Simulation summary

| Compound | Symmetry | Functional | Result | lab value |
|---|---|---|---|---|
| Cu3Sn | P63/mmc, No. 194 | DFT (r2SCAN) | αV/3 at 100 K 14.9 ppm/K; αV/3 at 200 K 18.3 ppm/K; αV/3 at 300 K 19.2 ppm/K; αV/3 at 400 K 19.5 ppm/K; αV/3 at 500 K 19.6 ppm/K; αV/3 at 700 K 19.8 ppm/K | Cu3Sn (phase not stated): linear thermal expansion coefficient 19 10⁻⁶/K (298 K) |
| wurtzite-derived MgGeN2 | - | DFT (r2SCAN) | αV/3 at 1000 K 7.0 ppm/K; αV/3 at 1300 K 7.1 ppm/K | - |
| BaZrN2 | P4/nmm | DFT (r2SCAN) | αV/3 at 100 K 5.0 ppm/K; αV/3 at 200 K 6.9 ppm/K; αV/3 at 300 K 7.8 ppm/K; αV/3 at 400 K 8.3 ppm/K; αV/3 at 500 K 8.6 ppm/K; αV/3 at 700 K 8.8 ppm/K | - |
| kesterite-type Cu2ZnSnS4 | - | DFT (r2SCAN) | αV/3 at 1000 K 11.0 ppm/K; αV/3 at 1300 K 11.1 ppm/K | - |
| Ni3Sn4 | C2/m, No. 12 | DFT (r2SCAN) | αV/3 at 100 K 9.9 ppm/K; αV/3 at 200 K 12.9 ppm/K; αV/3 at 300 K 13.7 ppm/K; αV/3 at 400 K 14.0 ppm/K; αV/3 at 500 K 14.2 ppm/K; αV/3 at 700 K 14.4 ppm/K | linear thermal expansion coefficient 14 10⁻⁶/K |
| BaSF | C2/m, No. 12 | DFT (r2SCAN) | αV/3 at 100 K 12.4 ppm/K; αV/3 at 200 K 16.7 ppm/K; αV/3 at 300 K 17.8 ppm/K; αV/3 at 400 K 18.3 ppm/K; αV/3 at 500 K 18.5 ppm/K; αV/3 at 700 K 18.7 ppm/K | - |
| Y3Pd2Si3 | Cmcm | DFT (r2SCAN) | αV/3 at 1000 K 13.0 ppm/K | - |
| Ni2In3 | P-3m1 | DFT (r2SCAN) | αV/3 at 100 K 10.6 ppm/K; αV/3 at 200 K 13.6 ppm/K; αV/3 at 300 K 14.4 ppm/K; αV/3 at 400 K 14.6 ppm/K; αV/3 at 500 K 14.8 ppm/K; αV/3 at 700 K 14.9 ppm/K | - |
| W2N | P63/mmc, No. 194 | DFT (r2SCAN) | αV/3 at 1000 K 5.6 ppm/K; αV/3 at 1300 K 5.7 ppm/K | - |
| tetragonal BaO2 | I4/mmm | DFT (r2SCAN) | αV/3 at 100 K 16.1 ppm/K; αV/3 at 200 K 22.0 ppm/K; αV/3 at 300 K 24.0 ppm/K; αV/3 at 400 K 24.0 ppm/K; αV/3 at 500 K 25.0 ppm/K | - |
| SiO2 | C2221, No. 20 | DFT (r2SCAN) | αV/3 at 200 K -3.6 ppm/K; αV/3 at 300 K -1.5 ppm/K; αV/3 at 400 K -0.3 ppm/K; αV/3 at 500 K 0.5 ppm/K; αV/3 at 700 K 1.3 ppm/K; αV/3 at 1000 K 1.8 ppm/K | SiO2 (amorphous): linear thermal expansion coefficient 0.5 10⁻⁶/K (300 K) |
| CaNi4O8 | R-3m, No. 166 | r2SCAN+U | αV/3 at 200 K 4.2 ppm/K; αV/3 at 300 K 6.0 ppm/K; αV/3 at 400 K 6.8 ppm/K; αV/3 at 500 K 7.3 ppm/K; αV/3 at 700 K 7.8 ppm/K; αV/3 at 1000 K 8.1 ppm/K | - |
| Sr2Zr7O16 | R-3, No. 148 | DFT (r2SCAN) | αV/3 at 1000 K 9.1 ppm/K; αV/3 at 1300 K 9.2 ppm/K | - |
| ThCr2Si2-type SmIr2Si2 | - | DFT (r2SCAN) | αV/3 at 100 K 4.3 ppm/K; αV/3 at 200 K 6.3 ppm/K; αV/3 at 300 K 7.0 ppm/K; αV/3 at 400 K 7.3 ppm/K; αV/3 at 500 K 7.5 ppm/K; αV/3 at 700 K 7.6 ppm/K | - |
| In8SbAs7 | F-43m | r2SCAN+rVV10 | αV/3 at 100 K 2.3 ppm/K; αV/3 at 200 K 4.6 ppm/K; αV/3 at 300 K 5.1 ppm/K; αV/3 at 400 K 5.3 ppm/K; αV/3 at 500 K 5.5 ppm/K; αV/3 at 700 K 5.5 ppm/K | - |
| TiCuSn | P63mc, No. 186 | DFT (r2SCAN) | αV/3 at 1000 K 9.1 ppm/K | - |
| L12-ordered Cu3Ag | - | DFT (r2SCAN) | αV/3 at 100 K 12.2 ppm/K; αV/3 at 200 K 16.0 ppm/K; αV/3 at 300 K 16.9 ppm/K; αV/3 at 400 K 17.3 ppm/K; αV/3 at 500 K 17.5 ppm/K; αV/3 at 700 K 17.6 ppm/K | - |
| Ta4Co2N | Fd-3m, No. 227 | DFT (r2SCAN) | αV/3 at 100 K 3.7 ppm/K; αV/3 at 200 K 5.3 ppm/K; αV/3 at 300 K 6.0 ppm/K; αV/3 at 400 K 6.3 ppm/K; αV/3 at 500 K 6.5 ppm/K; αV/3 at 700 K 6.7 ppm/K | - |
| Nb3S4 | P63/m, No. 176 | DFT (r2SCAN) | αV/3 at 100 K 4.2 ppm/K; αV/3 at 200 K 7.1 ppm/K; αV/3 at 300 K 8.2 ppm/K; αV/3 at 400 K 8.6 ppm/K; αV/3 at 500 K 8.9 ppm/K; αV/3 at 700 K 9.2 ppm/K | - |
| AlTiN2 | P4/mmm, No. 123 | DFT (r2SCAN) | αV/3 at 100 K 2.2 ppm/K; αV/3 at 200 K 5.9 ppm/K; αV/3 at 300 K 8.0 ppm/K; αV/3 at 400 K 9.1 ppm/K; αV/3 at 500 K 9.7 ppm/K; αV/3 at 700 K 10.3 ppm/K | - |
| Ti3GaC2 MAX phase | - | DFT (r2SCAN) | αV/3 at 100 K 3.1 ppm/K; αV/3 at 200 K 5.7 ppm/K; αV/3 at 300 K 7.0 ppm/K; αV/3 at 400 K 7.7 ppm/K; αV/3 at 500 K 8.1 ppm/K; αV/3 at 700 K 8.5 ppm/K | - |
| ordered inverse spinel Zn2SnO4 | P4122, No. 91 | DFT (r2SCAN) | αV/3 at 1000 K 9.0 ppm/K; αV/3 at 1300 K 9.1 ppm/K | - |
| luzonite-type Ga0.75Al0.25As | - | DFT (r2SCAN) | αV/3 at 100 K 2.4 ppm/K; αV/3 at 200 K 5.1 ppm/K; αV/3 at 300 K 6.0 ppm/K; αV/3 at 400 K 6.4 ppm/K; αV/3 at 500 K 6.5 ppm/K; αV/3 at 700 K 6.7 ppm/K | - |
| Ba2Zr7O16 | R-3, No. 148 | DFT (r2SCAN) | αV/3 at 1000 K 9.0 ppm/K; αV/3 at 1300 K 9.1 ppm/K | - |
| Gd2ZrO5 | Cmcm, No. 63 | DFT (r2SCAN) | αV/3 at 1000 K 5.7 ppm/K; αV/3 at 1300 K 5.8 ppm/K | - |
| rock-salt BaO | Fm-3m | DFT (r2SCAN) | αV/3 at 1000 K 15.9 ppm/K | - |
| wurtzite ZnS | - | DFT (r2SCAN) | αV/3 at 1000 K 8.3 ppm/K; αV/3 at 1300 K 8.4 ppm/K | - |
| VGe2 | P6222, No. 180 | DFT (r2SCAN) | αV/3 at 100 K 7.2 ppm/K; αV/3 at 200 K 11.1 ppm/K; αV/3 at 300 K 12.1 ppm/K; αV/3 at 400 K 12.5 ppm/K; αV/3 at 500 K 12.7 ppm/K; αV/3 at 700 K 12.8 ppm/K | - |
| antiperovskite Mn3PdN | Pm-3m | DFT (r2SCAN) | αV/3 at 100 K 7.2 ppm/K; αV/3 at 200 K 10.7 ppm/K; αV/3 at 300 K 12.2 ppm/K; αV/3 at 400 K 12.8 ppm/K; αV/3 at 500 K 13.2 ppm/K; αV/3 at 700 K 13.4 ppm/K | - |
| L21 Co2FeGa | - | DFT (r2SCAN) | αV/3 at 1000 K 12.3 ppm/K; αV/3 at 1300 K 12.7 ppm/K | - |
| BaCr2As2 | I4/mmm, No. 139 | DFT (r2SCAN) | αV/3 at 1000 K 16.9 ppm/K | - |
| NiAs-type TiSb | - | DFT (r2SCAN) | αV/3 at 100 K 5.2 ppm/K; αV/3 at 200 K 8.2 ppm/K; αV/3 at 300 K 9.0 ppm/K; αV/3 at 400 K 9.3 ppm/K; αV/3 at 500 K 9.5 ppm/K; αV/3 at 700 K 9.7 ppm/K | - |